1. α-cristobalite SiO2(101) with a single-silanol density of 4.9 nm⁻², band of the Si-I stretch of I bonded to Si (mixed with the skeletal bend at SiH2 bonded to I and O; one mode per cell) at the reacting site before the step O-SiH2I* + H2O → O-SiH2(OH)* + HI (earlier: SiH2I2 binds at O-H and loses I as HI), 1.6 nm² cell: rev-vdW-DF2 (remark: not checked against measurements; less sure, as it couples to atoms that were held) infrared intensity I_⊥ (per cell, field perpendicular to the surface plane) 4.1 km/mol
2. Ir(111), with a quarter layer of O in fcc hollows (2×2), band of the skeletal bend at C bonded to three C and Ru (mixed with the Ru-C stretch of CH bonded to two C and Ru; the 4th highest in wavenumber of 4 such; one mode per cell) at the reacting site after the step Ru(EtCp)2 → C14H17Ru* + H* (Ru(EtCp)2 dissociates at a C-H bond of an ethyl's CH3), 1.0 nm² cell: rev-vdW-DF2 (remark: not checked against measurements; the product may have lower forms) infrared intensity I_⊥ (per cell, field perpendicular to the surface plane) 0.2 km/mol
3. β-Si3N4(0001) with 6.0 NH2 and 6.0 NH per nm², band of the rock of NH2 bonded to Si (mixed with the Si-N stretch of NH bonded to Hf and Si; the lower in wavenumber of 2 such; one mode per cell) at the reacting site after the step N-H* + HfCp(NMe2)3 → N-Hf(C5H5)(NMe2)2* + HNMe2, 1.5 nm² cell: PBEsol (remark: not checked against measurements; the product may have lower forms; rough, from few k-points) I_IR per cell (in-plane, x + y) 170 km/mol
4. a-InGaZnO4 (6.9 OH/nm²), band of the bend of OH bonded to Ga and In (mixed with the bend of OH bonded to two Zn; the 3rd highest in wavenumber of 4 such; one mode per cell) at the reacting site before the step O-H* + WF6 → O-WF5* + HF, 1.2 nm² cell: r2SCAN+rVV10 (remark: not checked against measurements; one small patch, and a learned potential made the glass) infrared intensity I_⊥ (per cell, field perpendicular to the surface plane) 2.0 km/mol
5. clean Si(001)-2×1, band of the wag of BH2 bonded to two Ge (one mode per cell) at the reacting site after the step BH3(g) → BH2* + H* (at the two atoms of one dimer (bare Ge and bare Ge)), 2.4 nm² cell: r2SCAN+rVV10 (remark: not checked against measurements; the product may have lower forms) infrared intensity I_⊥ (per cell, field perpendicular to the surface plane) 1.5 km/mol
6. amorphous Al2O3 with 7.2 OH per nm², band of the O-H stretch of hydrogen-bonded OH bonded to two Al (the higher in wavenumber of 2 such; one mode per cell) at the reacting site before the step O-H* + HfCl4 → O-HfCl3* + HCl, 1.1 nm² cell: PBEsol (remark: not checked against measurements; one small patch, and a learned potential made the glass; other bonds also changed, which the equation doesn't show) infrared intensity I_⊥ (per cell, field perpendicular to the surface plane) 91 km/mol
7. clean (110) surface of molybdenum, band of the Al-O stretch of O bonded to Al, C and two Mo (mixed with the rock of CH3 bonded to C; skeletal bend at Mo bonded to Al, 10 Mo and O; the lower in wavenumber of 2 such; one mode per cell) at the reacting site after the step AlMe2(OiPr) → AlMe(OiPr)* + Me*, 1.1 nm² cell: rev-vdW-DF2 (remark: not checked against measurements; the product may have lower forms) infrared intensity I_⊥ (per cell, field perpendicular to the surface plane) 0.6 km/mol
8. bare (-111) surface of monoclinic HfO2, band of the antisymmetric Hf-O stretch of O bonded to three Hf and Mo (one mode per cell) at the reacting site after the step MoCl5 → MoCl4* + Cl*, 1.3 nm² cell: rev-vdW-DF2 (remark: not checked against measurements; the product may have lower forms; less sure, as it couples to atoms that were held) infrared intensity I_⊥ (per cell, field perpendicular to the surface plane) 0.0 km/mol